Crystal  Space group  System  Method  Remark  Result
SiO2 on (001) silicon  -  Si atom (bonded to 4 Si at 2.33 to 2.35 Å; 2.6 Å from the defect's centre; 6.4 Å into the Si from the other interface) at interstitial H (charge -1; 8.9 Å into the Si from the interface) in a stack  PBEsol ΔSCF on HSE06 geometries  atoms' shifts narrowly missed their lab check; one small model of the interface; the frozen core made Si's shifts 12% too large in test molecules  core-level Si 2p binding-energy shift (relative to the same atom without the defect) -0.51 eV; initial-state part of the Si 2p shift (relative to the same atom without the defect) -0.47 eV; final-state (screening) part of the Si 2p shift (relative to the same atom without the defect) -0.04 eV
N-incorporated SiO2 on the polar surfaces of 4H-SiC  -  Si atom (bonded to 4 O at 1.61 to 1.75 Å; 2.5 Å from the defect's centre; 4.6 Å into the amorphous SiO2 from the interface at the Si face (0001) of 4H-SiC) at an O vacancy (charge +1; spin moment 1 μB; 5.4 Å into the amorphous SiO2 from the interface at the C face (000-1) of 4H-SiC) in a stack  HSE06 ΔSCF  atoms' shifts narrowly missed their lab check; one small model of the interface; the mean of any spin-split line; the carrier is trapped on other atoms nearby; the frozen core made Si's shifts 12% too large in test molecules; includes this model's interface dipole; not converged with the cell's size  core-level Si 2p binding-energy shift (relative to the mean line inside the 4H-SiC without the defect) 4.42 eV
4H-carborundum  No. 186  Re_Si center, 4H polytype, charge -1, on the Si site with 4 C at 1.89 to 1.90 Å, atom: Si with 4 C at 1.83 to 1.89 Å, 3.1 Å from the defect  PBEsol ΔSCF on r2SCAN geometries  such values missed their lab check; the frozen core may make Si's shifts 10 to 20% too large  core-level Si 2p binding-energy shift (relative to the same site in the perfect crystal) -0.59 eV; core-level Si 2p binding-energy shift (relative to the mean over Si's sites in the perfect crystal) -0.61 eV
HfO2/SiO2 on Si0.75Ge0.25(001) strained to Si  -  Si atom (bonded to 1 H at 1.48 Å, 2 Si at 2.32 to 2.33 Å and 1 Ge at 2.38 Å; bonded to the added H; 1.6 Å into the Si0.75Ge0.25 from the Si0.75Ge0.25/SiO2 interface at the channel's upper face) at a Si vacancy with added 3 H (charge 0; spin moment 1 μB; 2.9 Å into the Si0.75Ge0.25 from the Si0.75Ge0.25/SiO2 interface at the channel's upper face) in a stack  PBEsol ΔSCF on HSE06 geometries  atoms' shifts narrowly missed their lab check; one small model of the interface; the alloy is an ordered stand-in; the mean of any spin-split line; the frozen core made Si's shifts 12% too large in test molecules  core-level Si 2p binding-energy shift (relative to the same atom without the defect) -0.07 eV
a-HfO2-coated a-SiO2  -  Si atom (bonded to 1 H at 1.45 Å and 3 O at 1.63 to 1.64 Å; bonded to the added H; 0.6 Å into the amorphous SiO2 from the interface) at interstitial H (charge -1; 1.5 Å into the amorphous SiO2 from the interface) in a stack  r2SCAN ΔSCF on HSE06 geometries  atoms' shifts narrowly missed their lab check; one small model of the interface; the frozen core made Si's shifts 12% too large in test molecules  core-level Si 2p binding-energy shift (relative to the same atom without the defect) -1.26 eV
SiO2/Si0.75Ge0.25(001) system with the in-plane lattice parameter fixed to that of Si  -  Si atom (bonded to 3 Si at 2.35 to 2.41 Å and 1 Ge at 2.58 Å; 3.6 Å from the defect's centre; 7.7 Å into the Si0.75Ge0.25 from the interface) at a Ge vacancy (charge 0; 7.7 Å into the Si0.75Ge0.25 from the interface) in a stack  HSE06 ΔSCF  atoms' shifts narrowly missed their lab check; one small model of the interface; the alloy is an ordered stand-in; the frozen core made Si's shifts 12% too large in test molecules  core-level Si 2p binding-energy shift (relative to the same atom without the defect) 0.12 eV